compound	symmetry	case	method	remark	result	lab value
Sc$_2$AlNbO$_7$	Cm, No. 8	-	DFT-LDA	doubtful	hole conductivity effective mass (directional harmonic mean) 3.175 m₀	-
(0 1 0) Al$_2$BAs$_3$ surface	Imm2, No. 44	11.4 Å thick film	HSE06 hybrid DFT	-	calculated smallest valence-to-conduction band gap at the same k-point 1.497 eV	-
Cd$_2$ZnS$_3$	P6$_3$mc, No. 186	zinc-site mercury (Hg$_\text{Zn}$), substitution level 1/6	LAK	doubtful: it includes the strain energy of another functional's geometry	substitutional energy 1.80 eV	-
BaPtGa2	R-3m	Y substituting for Ba, 1 in 8	HSE06 hybrid DFT	-	substitutional energy -0.03 eV	-
Mg$_4$SnTeSe$_4$	Cm, No. 8	-	DFT (PBEsol)	doubtful: the cell and its end members may not have kept one structure	enthalpy of mixing ΔH$_{mix}$ from the Imm2 end members Mg$_4$SnTe$_5$ and Mg$_4$SnSe$_5$ 4.880 meV atom⁻¹	-
La$_2$BiO$_5$	C2, No. 5	neutral lanthanum-site vacancy (V$_\text{La}$) (site 3 of 4), vs. pure elements, 32 atoms/cell	DFT (PBEsol)	doubtful: a reported test of magnetic order or of stability may not show what is said of it	defect formation enthalpy ΔH$_f$ 11.49 eV	-
(0 0 1) ScPdIn$_2$ surface	Cmcm, No. 63	7.3 Å thick film	r2SCAN meta-GGA	doubtful: the differences between the cells may be largely numerical noise or rounding	E$_{vac}$ − E$_F$ 4.03 eV	-
A15 Cr$_3$Si	-	chromium-site cadmium (Cd$_\text{Cr}$), substitution level 1/24	DFT (PBEsol)	-	substitutional energy 4.01 eV	-
M-type GdTaO4	C2/c	Cr substituting for Ta, 1 in 4	AM05+U	-	cell spin magnetic moment 29 Bohr magnetons; largest local spin magnetic moment μ$_{spin}$ 6.870 Bohr magnetons	-
(1 1 0) pyrite-type PbO$_2$ surface	-	3.8 Å thick film	r2SCAN meta-GGA	-	surface formation energy 0.82 J/m2	-
La$_2$Ni$_3$CuAs$_4$	P$\bar{4}$m2, No. 115	copper-site gold (Au$_\text{Cu}$), substitution level 1/4	r2SCAN meta-GGA	-	unit-cell parameter a 4.290 angstrom; cell parameter along the c axis 9.511 angstrom; avg. dopant–NN distance (4 neighbors) 2.594 angstrom; relative change in volume per atom 1.164 %	-
ZrTi5	P-62m	(10-10) surface, 4.4 Å film	DFT-LDA	doubtful: it includes the strain energy of another functional's geometry	surface formation energy 2.20 J/m2	-
HfMoN2	Pnma	(100) surface, 5.4 Å film	BLYP	-	E$_{vac}$ − E$_F$ 3.83 eV	-
Ni$_4$CuAl$_3$	P4/mmm, No. 123	neutral copper-site vacancy (V$_\text{Cu}$), vs. pure elements, 32 atoms/cell	PET-OMat-S (machine-learned potential)	-	defect formation enthalpy ΔH$_f$ 1.21 eV	-
La$_2$Zn$_2$Al$_3$	P2$_1$/m, No. 11	neutral lanthanum-site vacancy (V$_\text{La}$) (12-fold site), 28-atom supercell	HSE06 hybrid DFT	-	D(E) averaged from about 0.4 eV below to about 0.4 eV above E$_F$ 0.488 states/eV per atom	-
HfTi2C	Cmmm	(100) surface, 4.6 Å film	PBEsol+DMFT	-	largest lasting magnetic moment of any d shell in the paramagnetic regime 0.176 Bohr magnetons; largest instantaneous d-electron local moment 1.578 Bohr magnetons; quasiparticle mass enhancement factor m*/m$_b$ 1.125	-
Zr$_5$Ge$_3$N	P6$_3$/mcm, No. 193	nitrogen-site carbon (C$_\text{N}$), substitution level 1/4	DFT (PBEsol)	-	D(E) averaged from about 0.4 eV below to about 0.4 eV above E$_F$ 0.472 states/eV per atom	-
CrSeBr	P3m1, No. 156	2D slab, number of layers: 3	rVV10	-	energy of cleavage 0.37 J/m2	-
CsRbAu2O2	Immm	-	optB88-vdW	-	enthalpy of formation -1.05 eV/atom	-
Hf$_2$ZrTiPt$_4$S$_{16}$	C2/m, No. 12	-	rev-vdW-DF2	-	hole conductivity effective mass (directional harmonic mean) 0.569 m₀	-
BeZn2Te3	-	(100) film, about 8 Å thick ({110} on the underlying cubic axes)	HSE06 hybrid DFT	-	calculated smallest valence-to-conduction band gap at the same k-point 2.843 eV	-
V$_4$Cr$_3$Ru	Pmmm, No. 47	-	AM05	doubtful: it includes the strain energy of another functional's geometry	enthalpy of formation -0.19 eV/atom	-
Ti$_4$Hf$_2$Ir$_4$Co$_2$AlGa$_3$	Fmm2, No. 42	-	PET-OMat-S (machine-learned potential)	-	mean atomic volume 15.3 A^3/atom	-
Mn5Si3-type Ti$_5$Si$_3$	-	titanium-site antimony (Sb$_\text{Ti}$) (15-fold site), substitution level 1/20	TM	-	D(E) averaged from about 0.4 eV below to about 0.4 eV above E$_F$ 0.769 states/eV per atom	-
CdAl2Te4	P-42m	neutral Al vacancy, 28-atom cell, from the pure elements	r2SCAN meta-GGA	-	defect formation enthalpy ΔH$_f$ 3.00 eV	-
Ti$_3$Ni$_4$	R$\bar{3}$, No. 148	nickel-site zirconium (Zr$_\text{Ni}$) (8-fold site), 12.5% Zr doping	r2SCAN meta-GGA	-	D(E) averaged from about 0.4 eV below to about 0.4 eV above E$_F$ 0.972 states/eV per atom	-
damiaoite (PtIn$_2$)	-	platinum-site lead (Pb$_\text{Pt}$), substitution level 1/8	HSE06 hybrid DFT	doubtful: it includes the strain energy of another functional's geometry	substitutional energy 2.24 eV	-
SrB6	Pm-3m	(110) surface, 11.8 Å film	DFT (PBEsol)	-	E$_{vac}$ − E$_F$ 4.95 eV	SrB6 (Pm-3m): work function 2.67 eV (thermionic emission)
LaCo4B4	P42/n	(001) surface, 7.5 Å film	HISS	-	calculated E$_{gap}$ 0.00 eV	-
In$_2$Ga$_2$ZnCuO$_8$	Pm, No. 6	-	DFT-LDA	-	total magnetic moment per atom 0.07 μB/atom	-
Ti4Nb3	I4/mmm	(110) surface, 9.2 Å film	HISS	doubtful: it includes the strain energy of another functional's geometry	surface formation energy 2.09 J/m2	-
MoSTe	Pnma	P substituting for S, 1 in 8	HSE06+D3(BJ)	doubtful: a missing or small moment may come from starting with too little spin, or none	calculated largest spacing between adjacent energy levels near the Fermi level 0.453 eV; calculated ε(lowest unoccupied) − ε(highest occupied) 0.000 eV; cell spin magnetic moment 0.000 Bohr magnetons; largest local spin magnetic moment μ$_{spin}$ 0.000 Bohr magnetons	-